Crystal	Symmetry	Case	Functional	Result
Sn2SSe	R-3m	on the lattice of Ge2SSe	r2SCAN	average nearest-neighbor distance 2.730 angstrom; avg. NN distance at the Sn site (6 neighbors) 2.752 angstrom
SnScSbSe4	-	sheet	PBE	average nearest-neighbor distance 2.813 angstrom; separation of the outermost nuclei along the surface normal 10.14 angstrom; lattice parameter a 4.052 angstrom; avg. NN distance at the Sc site (6 neighbors) 2.778 angstrom
HfZrP$_2$I$_2$	-	2D form	PBEsol	average nearest-neighbor distance 2.673 angstrom; separation of the outermost nuclei along the surface normal 3.251 angstrom; lattice parameter a 3.829 angstrom; b 6.628 angstrom; avg. NN distance at the I site (3 neighbors) 3.023 angstrom
Ru$_5$GeSi$_2$	P2/m	ε$_{biax}$ = -3% in the (100) plane, all other strains zero	PBE	average nearest-neighbor distance 2.399 angstrom; min. Ru–1NN distance 2.321 angstrom; maximum first-shell bond length around ruthenium 2.925 angstrom
AuAg$_2$In$_3$	Amm2	under uniaxial strain of +2% in the [100] direction, other dimensions fixed	LDA	average nearest-neighbor distance 2.878 angstrom; min. Au–1NN distance 2.864 angstrom; maximum first-shell bond length around gold 3.277 angstrom
MnFeCo2Ni4	Pmm2	+3% shear strain between [010] and [001]	PBEsol	average nearest-neighbor distance 2.423 angstrom; min. Mn–1NN distance 2.435 angstrom; maximum first-shell bond length around manganese 2.532 angstrom
ordered Sb$_2$Te$_{1.5}$Se$_{1.5}$	Cm	ε$_{biax}$ = -2.25% in the (001) plane, all other strains zero	LDA	average nearest-neighbor distance 2.854 angstrom; min. Te–1NN distance 2.931 angstrom; maximum first-shell bond length around tellurium 3.326 angstrom
InSc$_3$Al$_2$N$_6$	P3m1	with the lattice vectors of InGa$_3$Al$_2$N$_6$	PBEsol	average nearest-neighbor distance 1.929 angstrom; avg. NN distance at the Sc site (4 neighbors) 1.994 angstrom
HfTiSiGeO8	I-4m2	on the lattice of HfZrSiGeO8	LDA	average nearest-neighbor distance 1.765 angstrom; avg. NN distance at the Ti site (8 neighbors) 2.150 angstrom
TlBiMo$_2$O$_6$	Pmm2	ε$_{biax}$ = +3% in the (100) plane, all other strains zero	r2SCAN+rVV10	average nearest-neighbor distance 2.132 angstrom; min. O–1NN distance 1.946 angstrom; maximum first-shell bond length around oxygen 2.239 angstrom
Pd$_2$Ni$_2$GeSi	P$\bar{6}$	+1.8% [0001]/[1$\bar{1}$00] shear strain	PBE	average nearest-neighbor distance 2.397 angstrom; min. Ge–1NN distance 2.387 angstrom; maximum first-shell bond length around germanium 2.699 angstrom
CuRu$_3$Al$_2$	P$\bar{3}$m1	with the lattice vectors of NbRu$_3$Al$_2$	PBE	average nearest-neighbor distance 2.628 angstrom; avg. NN distance at the Cu site (8 neighbors) 2.648 angstrom
ordered GaAs$_{0.25}$Sb$_{0.75}$	Cmmm	with the lattice vectors of In$_4$AsSb$_3$	r2SCAN	average nearest-neighbor distance 2.966 angstrom; avg. NN distance at the Ga site (13 neighbors) 3.404 angstrom
MnFe$_5$Se$_6$	P$\bar{3}$m1	ε$_{biax}$ = +2.4% in the (0001) plane, all other strains zero	LDA	average nearest-neighbor distance 2.417 angstrom; min. Se–1NN distance 2.390 angstrom; maximum first-shell bond length around selenium 2.540 angstrom
zinc(II) oxide	P6$_3$/mmc	-	rev-vdW-DF2	average nearest-neighbor distance 1.890 angstrom; lattice parameter a 3.274 angstrom; smallest separation between any zinc atom and another atom 1.890 angstrom
beta-GaAlO$_3$	-	+4.5% [001]/[010] shear strain	LDA	average nearest-neighbor distance 1.832 angstrom; min. Al–1NN distance 1.840 angstrom; maximum first-shell bond length around aluminum 2.027 angstrom
Ge3Si3N8	R3	+1.5% uniaxial strain along [0001], other dimensions held	PBE	average nearest-neighbor distance 1.780 angstrom; min. Si–1NN distance 1.750 angstrom; maximum first-shell bond length around silicon 1.802 angstrom
NbRuCuAl	Pmmm	+2.4% biaxial strain in the (001) plane, other dimensions held	r2SCAN	average nearest-neighbor distance 2.692 angstrom; min. Al–1NN distance 2.692 angstrom; maximum first-shell bond length around aluminum 2.713 angstrom
Al$_7$PAs$_6$	R3m	under uniaxial strain of +2.4% in the [0001] direction, other dimensions fixed	PBE	average nearest-neighbor distance 2.474 angstrom; min. As–1NN distance 2.485 angstrom; maximum first-shell bond length around arsenic 2.519 angstrom
NbWSn$_2$S$_8$	Cm	under uniaxial strain of +3% in the [100] direction, other dimensions fixed	PBE+D3(BJ)	average nearest-neighbor distance 2.447 angstrom; min. W–1NN distance 2.360 angstrom; maximum first-shell bond length around tungsten 2.446 angstrom
BaSnS3	R3m	on the lattice of SrSnS3	PBE	average nearest-neighbor distance 2.798 angstrom; avg. NN distance at the Ba site (6 neighbors) 3.077 angstrom
VMoGe$_4$	P2$_1$/m	under uniaxial strain of -3% in the [100] direction, other dimensions fixed	PBEsol	average nearest-neighbor distance 2.535 angstrom; min. V–1NN distance 2.504 angstrom; maximum first-shell bond length around vanadium 2.860 angstrom
magnesium silicon phosphide	Pna2$_1$	with the lattice vectors of MgSiAs$_2$	PBEsol	average nearest-neighbor distance 2.388 angstrom; avg. NN distance at the P site (4 neighbors) 2.493 angstrom
MnCoB	Pnma	on the lattice of MnCoP	PBEsol	average nearest-neighbor distance 2.206 angstrom; avg. NN distance at the B site (9 neighbors) 2.328 angstrom